crystal, space group, theory, average DOS within approximately ±0.2 eV of the Fermi level [states/eV per atom], Fermi velocity averaged over the Fermi surface [10⁵ m/s], spin polarization near the Fermi level [%], maximum local spin moment [Bohr magnetons]
PrP, Fm-3m, LAK, 2.984, 0.536, 98.58, 1.905